Simulation summary

At the TM level, an I dopant on a S site (IS) in hexagonal Hf₂S (space group P6₃/mmc, hexagonal) (1 in every 8 substituted) shows a DOS within ~0.4 eV of E_F of 0.510 states/eV per atom.
At the DFT-HSE06 level, the hexagonal CrIr (11-20) surface (space group P-6m2, hexagonal) (9.3 Å thick) (remark: doubtful: it includes the strain energy of another functional's geometry) shows a surface formation energy of 3.02 J m⁻².